According to r2SCAN+rVV10, AlBe2AgO4 (P-3m1) has a compression modulus of 202 GPa. According to r2SCAN+U, the (010) surface of Ba3ScTi2O9 (Cmcm) (on: anion) has a H adsorption energy at an anion site of -1.67 eV.